Calculated properties

1. amorphous oxide with a metal composition of In:Ga:Zn = 2:2:1, O atom (bonded to 1 In, 1 Ga and 2 Zn at 1.90 to 2.21 Å), pristine structure from quench run 6: DFT (r2SCAN) (remark: such values missed their lab check; a learned potential made the glass) ¹⁷O quadrupolar coupling constant C_Q 2.92 MHz, EFG tensor asymmetry 0.34
2. AlN(0001), with NH2 on three in four of the top Al atoms and NH3 on the rest, reaction Hacac → C5H7O2* + H* (Hacac = acetylacetone (enol)), 1.00 nm² cell, gas at 10 Pa: transition-state theory on ωB97M-V//r2SCAN+rVV10 (remark: r2SCAN+rVV10 missed its lab check on sticking probabilities; from a constrained structure, not a true saddle; the polar slab has an unscreened field; with estimated vibrations) Arrhenius activation energy at 250 °C, relative to the adsorbed state 0.60 eV, log10 of the rate constant from the adsorbed state in s⁻¹ at 250 °C 7.1, log10 of the rate constant of the reverse reaction in s⁻¹ at 250 °C 8.6, log10 of the gross forward rate per site in s⁻¹ at 250 °C, not corrected for the reverse reaction 0.2